Formula	Space group	System	Method	Remark	Result
gas-phase dissociation SiMe3(NMe2) → SiMe2(NMe2) + CH3	-	-	CCSD(T)//ωB97X-D3(BJ)	not checked against measurements	bond strength (BDE, 0 K) 3.86 eV
second transition state in the aqueous cleavage of the Ti-N bond of Ti(OOH)(OH)2-NHTi(OH)3 (a cluster model of titanium nitride in peroxide) by H3PO4	-	3 further explicit waters, etchant at 1 mol/L, a path on which the metal first binds the new group; at this point: H transfer	B3LYP-D4/C-PCM	-	r(Ti–N_leaving) 2.172 Å; magnitude of the imaginary wavenumber 639 cm⁻¹
clean copper (111) surface	-	Co(CO)3(NO) adsorbed, 0.88 nm² cell, gas at 10 Pa	transition-state theory on rev-vdW-DF2//r2SCAN+rVV10	this method missed its lab check on desorption	lg θ$_{eq}$ for molecular adsorption at 250 °C, with no reactions considered -9.7
4H-SiC	-	interstitial carbon next to oxygen in an interstitial position, 4H polytype, charge 0, on the C site with 4 Si at 1.88 to 1.90 Å	r²SCAN	-	Bader charge of one C atom 1.0 Å from the defect center -0.94 e; Bader charge of one C atom 1.1 Å from the defect center -1.23 e; Bader charge of one Si atom 1.3 Å from the defect center 2.86 e; Bader charge of one Si atom 2.3 Å from the defect center 2.75 e; Bader charge on a single C atom at 2.6 Å from the defect centre, the lower of 2 distinct values there -2.79 e; Bader charge on a single C atom at 2.6 Å from the defect centre, the higher of 2 distinct values there -2.06 e
insertion WF$_6$(g) + SiF$_2$(g) → W(SiF$_3$)F$_5$(g)	-	-	CCSD(T)//ωB97X-D3(BJ)	the same calculation in ωB97M-V missed its lab check on transition metals' reaction enthalpies	heat of reaction ΔH at 298 K -109.3 kJ mol⁻¹
InGaZnO$_4$ in the amorphous state	-	O atom (bonded to 2 In and 1 Zn; to 3 In and 1 Zn without the defect; 3.85 Å from the defect) at an O vacancy holding one H (charge -1; as H on metal; the missing O was bonded to 1 In, 1 Ga and 1 Zn; nearest metals Ga at 1.4 Å, In at 1.7 Å, Zn at 2.2 Å, Zn at 3.3 Å and In at 3.5 Å)	LAK on r2SCAN geometries	such values missed their lab check; a learned potential made the glass; metals trap two of the electrons, and in HSE06 such forms are almost never as stable as charge +1	NQCC C_Q for ¹⁷O 3.84 MHz
amorphous In-Zn mixed oxide with a molar In-to-Zn ratio of 1:2	-	Zn atom (neighbours O at 1.89, 1.93 and 1.97 Å; nearest metal Zn at 2.81 Å; 2.72 Å from the defect) at an O vacancy (charge +2; the missing O was bonded to 1 In and 3 Zn; nearest metals Zn at 2.0 Å, Zn at 2.2 Å, In at 2.4 Å, Zn at 2.7 Å and Zn at 3.3 Å)	LAK ΔSCF on r2SCAN geometries	not checked against measurements; a learned potential made the glass; includes a lasting rearrangement of the glass; without the cell's charged background, about 0.2 eV higher per unit of positive charge	XPS chemical shift ΔE$_b$ of the Zn 2p level relative to its mean in the defect-free film 0.73 eV
CCHCHCHC* dissociation to CCHCHCC* + H* on the RhAl(110) surface exposing both Al and Rh	-	-	harmonic transition-state theory on RPBE//rev-vdW-DF2	-	log10 of the rate constant of the forward reaction in s⁻¹ at 200 °C -6.3; log10 of the rate constant of the forward reaction in s⁻¹ at 300 °C -3.0; log10 of the rate constant of the forward reaction in s⁻¹ at 400 °C -0.6; log10 of the site-normalized backward rate constant in s⁻¹ at unit coverages, 300 °C 1.8
the reaction OH* → H* + O* on Rh(111)	-	-	r2SCAN+rVV10//rev-vdW-DF2	the same calculation in rev-vdW-DF2 missed its lab check; the slab's lower magnetic state isn't used	activation energy from the adsorbed reactant 1.11 eV
reaction SiCl2N(C(CH3)(NCH3))(CH3)* → Me-amd* + SiCl2* on Sc/Si-terminated ScSi(010) (axes c < a < b)	-	Me-amd: N,N'-dimethylacetamidinate	RPBE//rev-vdW-DF2	not checked against measurements; the program warned about an electronic state	energy change of the surface reaction, each species adsorbed on its own -1.16 eV
electron-induced dipolar dissociation of gaseous TaCl$_2$Br into Cl⁻ and TaClBr⁺	-	-	B2GP-PLYP-D3(BJ)//ωB97X-D3(BJ)	not checked against measurements; a ground state's spin is unsure	reaction threshold energy from thermochemistry at 0 K 8.85 eV
orthorhombic TiSi	Pnma	bound O–vacancy pair, with the vacancy on the Si site,, O next to 5 Ti, including the vacancy's formation, O taken from O2 gas, removed Si referred to the pure element	r2SCAN+rVV10 on rescaled r2SCAN geometries	not checked against measurements	solution energy without ZPE correction -1.75 eV; ZPE-corrected solution energy (ZPE from r2SCAN) -1.73 eV
interstitial C near the interface of SiO$_2$ on the polar faces of 4H-SiC	-	0.6 Å into the amorphous SiO2 from interface 2, the C face, (000-1), of 4H-SiC against SiO2, bonded to 1 C + 2 O at charge +2, bonded to 1 C + 1 H + 1 O + 1 Si at charge -2	r²SCAN	one site in one model; includes a wider rearrangement of the stack; the same calculation in HSE06 missed its lab check	effective correlation energy U for defect charge q = +1 -0.05 eV; effective correlation energy U for defect charge q = 0 3.09 eV
TiSi2	Fddd	O trapped at a vacancy of Ti	r2SCAN+rVV10 on rescaled r2SCAN geometries	not checked against measurements	log10 of the vacancy-to-host-atom ratio at which half of the oxygen is trapped at 100 °C -22.4; log10 of the vacancy-to-host-atom ratio at which half of the oxygen is trapped at 400 °C -12.6; log10 of the vacancy-to-host-atom ratio at which half of the oxygen is trapped at 800 °C -8.0
aqueous cleavage of the Sn-O bond of Sn(OH)3-OGa(OH)2(H2O) (a cluster model of an oxide of In, Ga, Zn or Sn, such as IGZO or ITO) by HCl	-	3 further explicit waters, etchant at 1 mol/L, its parts already together, a path on which the metal first binds the new group	B3LYP-D4/C-PCM	this method missed its lab check; the metal has fewer neighbors than in many solids, so may react far more easily than its film; the metal may hold too few waters; ωB97M-V's barriers on metals are below measured ones; forms with a further bridge, which can be much lower, were left out	Gibbs free energy increase at 25 °C between the two points that define the ωB97M-V barrier 44.7 kJ mol⁻¹
amorphous InGaZnO_x (In/Ga/Zn molar ratio 1/3/6)	-	O atom (neighbours Zn at 2.09 Å (which has 4 O), Ga at 2.12 Å (4 O), In at 2.16 Å (5 O), Zn at 2.32 Å (5 O); 2.39 Å from the defect) at an O vacancy (charge +1; the missing O was bonded to 2 Ga and 1 Zn; nearest metals Ga at 1.5 Å, Ga at 1.6 Å, Zn at 3.0 Å, Zn at 3.1 Å and Zn at 3.5 Å)	LAK on r2SCAN geometries	not checked against measurements; a learned potential made the glass; this form is never the stable one in HSE06	isotropic component of the ¹⁷O hyperfine tensor -103 MHz; ¹⁷O hyperfine principal value (smallest in magnitude) -88.0 MHz; intermediate-magnitude principal value of the ¹⁷O hyperfine tensor -89.0 MHz; largest-magnitude principal component of the oxygen-17 hyperfine interaction -133 MHz
hydroxylated monoclinic HfO$_2$($\bar{1}$11) slab carrying 2.3 bridging and 2.3 terminal OH groups per square nanometer	-	band of the O-H stretch of hydrogen-bonded OH bonded to two Hf and Mo (one mode per cell) at the reacting site after the step Mo(CO)6 → Mo(CO)5* + CO, 1.3 nm² cell	PBEsol	not checked against measurements; the product may have lower forms	absolute IR intensity A per cell (E-field perpendicular to the surface) 2.8 km/mol
amorphous Al$_2$O$_3$ with 7.2 OH per 100 Å² of surface	-	reaction O-H* + MoF6 → O-MoF5* + HF at a full inhibitor layer of butylphosphonic acid (bound by BuPO3H2 + OH* → PC4H10O3* + H2O; 5.4 per nm²), less one molecule per cell,, 1.11 nm² cell	r2SCAN+rVV10	not checked against measurements; one patch of a glass that a learned potential made; the reference layer relaxed to a lower form; the slab has a lower form	saddle-point energy relative to the isolated reactants -0.02 eV; surface reaction barrier starting from the adsorbed state 0.95 eV; inhibitor-induced shift in transition-state energy (inhibited minus uninhibited surface, each at its best site) 1.23 eV; E(adsorbed products) − E(separated reactants) -0.90 eV; net reaction energy with reactants and products at infinite separation -0.49 eV
GeH$_3$(NH$_2$) → GeH$_2$(NH$_2$) + H (gas phase)	-	-	B2GP-PLYP-D3(BJ)//ωB97X-D3(BJ)	not checked against measurements	bond strength (BDE, 0 K) 3.37 eV
wz-GaN	-	(0001) film at +3% biaxial strain, single domain	PBEsol	not checked against measurements	elastic tensor component C$_{11}$ 292 GPa; elastic tensor component C$_{12}$ 84 GPa; elastic tensor component C$_{13}$ 81 GPa; elastic tensor component C$_{33}$ 324 GPa; elastic tensor component C$_{44}$ 95 GPa
wurtzite GaN doped with 4.17% Sc on the cation sites	-	stress-free, one quasi-random Ga46Sc2N48 cell, uniform polarization reversal through the layered hexagonal structure	PBEsol	not checked against measurements	ferroelectric switching barrier 428.9 meV per formula unit; energy difference between the reversed and initial states at fixed dopant positions 0.0 meV per formula unit
adsorbate-free Ru(0001)	-	surface Ru atom (bonded to 9 Ru, and to F of the adsorbate; level with the adsorbate-free surface's top heavy atom; one of 3 alike) beside intact adsorbed TaF5, coverage 0.99 per nm²	RPBE ΔSCF on r2SCAN+rVV10 geometries	its lab check passed, but had no case like this	binding energy of the Ru 3d5/2 photoemission line (zero at the Fermi level, calibrated using one measured line) 279.80 eV; Ru 3d5/2 chemical shift referenced to the substrate's own Ru 3d5/2 line -0.20 eV
bare monoclinic-phase ZrO$_2$ ($\bar{1}$11) substrate	-	surface O atom (bonded to 2 Zr, and to Mo of the adsorbate; 0.2 Å above the adsorbate-free surface's top heavy atom) beside the adsorbed product of the step MoO2Cl2 → MoO2Cl* + Cl*, coverage 0.75 per nm²	HSE06 ΔSCF on r2SCAN+rVV10 geometries	its lab check passed, but had no case like this; the product may have lower forms	O 1s BE (vs. E$_{vac}$ of the adsorbate-free surface, one-point calibration to experiment) 536.26 eV; O 1s chemical shift referenced to the substrate's own O 1s line 1.08 eV
the gas-phase ion-pair formation e⁻ + AsFBr2 → AsFBr⁺ + Br⁻ + e⁻	-	-	r2SCAN-D4//ωB97X-D3(BJ)	not checked against measurements	reaction threshold energy from thermochemistry at 0 K 8.15 eV